First-principles data

| formula | symmetry | system | theory | remark | defect formation energy [eV] |
|---|---|---|---|---|---|
| Cd3ZnS4 | P-42m | neutral Cd vacancy (site 2 of 2), under -0.5% of biaxial strain in the (001) plane, 32-atom cell, from the pure elements | PBEsol | - | 3.91 |
| Cd2 Se2 Te1 Zn1 | P3m1 | neutral Se monovacancy (V_Se) (next to 3 Cd and 1 Zn), 24-atom cell, chemical potentials of the pure elements | PET-MAD-S 1.6 (machine-learned potential) | - | 3.31 |
| Cr2 Mo1 Si6 | C222 | neutral Cr-on-Mo antisite (Cr_Mo), 36-atom cell, chemical potentials of the pure elements | PBE | doubtful: it includes the strain energy of another functional's geometry | 0.14 |
| Zr4C3N | Pm-3m | neutral C vacancy, 32-atom cell, from the pure elements | PBE | - | 1.20 |
| ordered GaP0.25As0.75 | Amm2 | neutral interstitial P (P_i), 32-atom cell, chemical potentials of the pure elements | MACE-MPA-0 (machine-learned potential) | - | 2.41 |
| cubic BaSnO3 | Pm-3m | neutral Sn vacancy, 40-atom cell, from the pure elements | MACE-MPA-0 (machine-learned potential) | - | 9.22 |
| Al5 Ga1 N6 | Cm | neutral interstitial Al (Al_i), 24-atom cell, chemical potentials of the pure elements | PBE | - | 7.26 |
| NbWMo2S8 | Pmm2 | neutral Mo vacancy (site 1 of 2), 24-atom cell, from the pure elements | rev-vdW-DF2 | - | 6.51 |
| FeSi-type CoSi | - | neutral Si-on-Co antisite (Si_Co), 32-atom supercell, Co-rich conditions | PBEsol | - | 4.97 |
| N1 Zr1 | P63/mmc | neutral Zr monovacancy (V_Zr), 36-atom supercell, N-rich conditions | PET-OMat-S (machine-learned potential) | - | 0.46 |
| InAl4N5 | R-3m | neutral N interstitial, 40-atom cell, from the pure elements | PBE | doubtful: it includes the strain energy of another functional's geometry | 4.91 |
| Al2 Mg1 | Cmmm | neutral B interstitial (B_i), 36-atom supercell, Mg-rich conditions | r2SCAN | - | 0.91 |
| Au2S3I | R-3m | neutral I vacancy, 24-atom cell, from the pure elements | PBEsol | - | 0.03 |
| ordered K0.8Na0.2Cl | C2/m | neutral Li interstitial (Li_i), 30-atom cell, chemical potentials of the pure elements | PBEsol | - | 1.50 |
| Cd1 Li2 Pd1 | Fm-3m | neutral Li monovacancy (V_Li), 32-atom cell, chemical potentials of the pure elements | PBEsol | - | 1.04 |
| CsCl-type IrAl | - | neutral Al-on-Ir antisite (Al_Ir), 32-atom supercell, Al-rich conditions | PBEsol | - | 0.23 |
| ordered Hf0.5Zr0.5Se2 | I-4m2 | neutral Hf monovacancy (V_Hf), 30-atom cell, chemical potentials of the pure elements | TPSS | doubtful: it includes the strain energy of another functional's geometry | 5.94 |
| Ir6 Mo1 Ti5 | Pm | neutral H interstitial (H_i), 24-atom cell, chemical potentials of the pure elements | PET-OMAD-S (machine-learned potential) | - | -0.30 |
| wurtzite GaN | P63mc | neutral Li interstitial, under +2% of biaxial strain in the (0001) plane, 36-atom cell, Ga-rich | r²SCAN+D3(BJ) | - | 2.13 |
| ordered HfTa1.5Nb0.5C3 | Pm | neutral Hf-on-Ta antisite (Hf_Ta) (site 3 of 3), 24-atom cell, chemical potentials of the pure elements | optB88-vdW | doubtful: it includes the strain energy of another functional's geometry | -0.83 |
| Ge2Si3 | R3m | neutral Si-on-Ge antisite (site 1 of 4), 40-atom cell, Ge-rich | PBE | - | -0.12 |
| Pt1 S2 | - | neutral S monovacancy (V_S) in a sheet, +2% in-plane biaxial strain, 36-atom supercell, S-rich conditions | PBEsol | - | 2.20 |
| Mo2 N4 Ta1 W1 | P3m1 | neutral N monovacancy (V_N) (next to 1 Mo and 3 Ta), 32-atom cell, chemical potentials of the pure elements | PBE | doubtful: it includes the strain energy of another functional's geometry | 1.63 |
| Cd1 S5 Se1 Zn5 | P3m1 | neutral S monovacancy (V_S) (site 5 of 5), 36-atom cell, chemical potentials of the pure elements | vdW-DF-C09 | doubtful: it includes the strain energy of another functional's geometry | 3.04 |